* wurtzite ZnO with Ca on 41.7% of the cation sites, stress-free, one quasi-random Zn28Ca20O48 cell, uniform polarization reversal through the layered hexagonal structure: GGA-PBEsol (remark: not checked against measurements) ferroelectric switching energy barrier 32.8 meV per formula unit, relative energy of the reversed state (initial state = 0, dopants not redistributed) -6.3 meV per formula unit, spontaneous polarization Ps (half the switched charge along c) 59.9 μC/cm²
* cation–anion codoped Pca2₁ ZrO2 (V on 3.12% of cation sites, N on 1.56% of anion sites), stress-free, single Zr31VO63N special quasirandom structure, collective polarization reversal through the Pbcm intermediate with oxygen crossing the cation planes: r²SCAN (remark: not checked against measurements) ferroelectric switching energy barrier 139.5 meV per formula unit, relative energy of the reversed state (initial state = 0, dopants not redistributed) 0.1 meV per formula unit, spontaneous polarization Ps (half the switched charge along c) 70.9 μC/cm²
* polar orthorhombic (Pca21) Hf0.5Zr0.5O2 with Sr on 3.12% of the cation sites and compensating vacancies on 1.56% of the O sites, (111) epitaxial film, -3% biaxial strain, alloy modeled by one Zr16Hf15SrO63 SQS, polarization reversal of 32 formula units along the lowest path found without constraints: LDA (remark: not checked against measurements) ferroelectric switching energy barrier 22.7 meV per formula unit
* polar orthorhombic (Pca21) HfO2 with Y on 6.25% of the cation sites and compensating vacancies on 1.56% of the O sites, (111) film, -2% biaxial strain, Hf30Y2O63 SQS cell, homogeneous polarization switching via Pbcm with O crossing the cation planes: r²SCAN+rVV10 (remark: not checked against measurements) ferroelectric switching energy barrier 150.7 meV per formula unit, relative energy of the reversed state (initial state = 0, dopants not redistributed) 8.6 meV per formula unit, spontaneous polarization Ps (half the switched charge along c) 66.2 μC/cm², spontaneous polarization in the film thickness direction 39.4 μC/cm²
* wurtzite GaN with 33.3% Gd on the cation sublattice, (0001) epitaxial film, -3% biaxial strain, alloy modeled by one Ga32Gd16N48 SQS, polarization reversal of 48 formula units along the lowest path found without constraints: r²SCAN (remark: not checked against measurements) ferroelectric switching energy barrier 39.3 meV per formula unit
* wurtzite-structure AlN containing 8.33 at.% calcium and 8.33 at.% hafnium relative to total cations, (0001)-oriented film at +3% epitaxial strain, biaxial, one Al40Ca4Hf4N48 special quasirandom structure, uniform switching through the hexagonal layered (h-BN-type) phase: LDA (remark: not checked against measurements) ferroelectric switching energy barrier 139.9 meV per formula unit, relative energy of the reversed state (initial state = 0, dopants not redistributed) 8.9 meV per formula unit, spontaneous polarization Ps (half the switched charge along c) 104.2 μC/cm²
* wurtzite-structure AlN containing 16.7 at.% zinc and 16.7 at.% hafnium relative to total cations, (0001) epitaxial film, -3% biaxial strain, alloy modeled by one Al32Zn8Hf8N48 SQS, polarization reversal of 48 formula units along the lowest path found without constraints: r²SCAN+rVV10 (remark: not checked against measurements) ferroelectric switching energy barrier 70.0 meV per formula unit
* wurtzite AlN alloyed with Ca at 2.08% of the metal sites and O at 2.08% of the non-metal sites, zero stress, single Al47CaN47O SQS, homogeneous polarization switching via the nonpolar h-BN-like phase: r²SCAN (remark: not checked against measurements) ferroelectric switching energy barrier 227.6 meV per formula unit, relative energy of the reversed state (initial state = 0, dopants not redistributed) 0.0 meV per formula unit, spontaneous polarization Ps (half the switched charge along c) 131.8 μC/cm²
* polar orthorhombic (Pca21) ZrO2 with Zn on 3.12% of the cation sites and compensating vacancies on 1.56% of the O sites, (111) film, +2% biaxial strain, Zr31ZnO63 SQS cell, homogeneous polarization switching via Pbcm with O crossing the cation planes: HSE06 on r²SCAN+rVV10 geometries (remark: not checked against measurements) ferroelectric switching energy barrier 167.8 meV per formula unit
* wurtzite AlN with Zn on 25% of the cation sites and Sn on 25% of the cation sites, stress-free, one quasi-random Al24Zn12Sn12N48 cell, uniform polarization reversal through the layered hexagonal structure: GGA-PBEsol (remark: not checked against measurements) ferroelectric switching energy barrier 271.7 meV per formula unit, relative energy of the reversed state (initial state = 0, dopants not redistributed) -2.5 meV per formula unit, spontaneous polarization Ps (half the switched charge along c) 126.8 μC/cm²
* wurtzite-structure AlN containing 8.33 at.% strontium and 8.33 at.% zirconium relative to total cations, zero stress, one Al40Sr4Zr4N48 SQS supercell, best unconstrained minimum-energy path found for switching 48 f.u.: HSE06 on r²SCAN+rVV10 geometries (remark: not checked against measurements) ferroelectric switching energy barrier 71.3 meV per formula unit
* wurtzite ZnO with 8.33% Cd on the cation sublattice, (0001)-oriented film at +3% epitaxial strain, biaxial, one Zn44Cd4O48 special quasirandom structure, uniform switching through the hexagonal layered (h-BN-type) phase: r²SCAN+rVV10 (remark: not checked against measurements) ferroelectric switching energy barrier 105.9 meV per formula unit, relative energy of the reversed state (initial state = 0, dopants not redistributed) 0.0 meV per formula unit, spontaneous polarization Ps (half the switched charge along c) 69.5 μC/cm²
* wurtzite AlN alloyed with Hf at 2.08% of the metal sites and C at 2.08% of the non-metal sites, zero stress, single Al47HfCN47 SQS, homogeneous polarization switching via the nonpolar h-BN-like phase: HSE06 on r²SCAN+rVV10 geometries (remark: not checked against measurements) ferroelectric switching energy barrier 213.6 meV per formula unit
* polar orthorhombic (Pca21) Hf0.5Zr0.5O2 with Ge on 3.12% of the cation sites and Ce on 3.12% of the cation sites, zero stress, one Hf15Zr15GeCeO64 SQS supercell, best unconstrained minimum-energy path found for switching 32 f.u.: LDA (remark: not checked against measurements) ferroelectric switching energy barrier 27.9 meV per formula unit
* polar orthorhombic (Pca21) HfO2 with Y on 3.12% of the cation sites and P on 3.12% of the cation sites, σ = 0, one Hf30YPO64 SQS supercell, coherent polarization reversal with polar/spacer layer exchange: HSE06 on r²SCAN+rVV10 geometries (remark: not checked against measurements; may be too low, as this method's own top may lie elsewhere; another path to the same state is lower) ferroelectric switching energy barrier 39.6 meV per formula unit
* silicon-doped Hf0.75Zr0.25O2 in the polar Pca2_1 phase, Si on 3.12% of cation sites, σ = 0, one Hf23Zr8SiO64 SQS supercell, coherent polarization reversal with polar/spacer layer exchange: r²SCAN+rVV10 (remark: not checked against measurements; another path to the same state is lower) ferroelectric switching energy barrier 66.3 meV per formula unit